r²SCAN predicts that Ti4C3N (R-3m) has a volume of 10.0 Å³/atom.

r2SCAN+rVV10 gives the (111) surface plane of orthorhombic tungsten monoboride a work function Φ of 4.86 eV.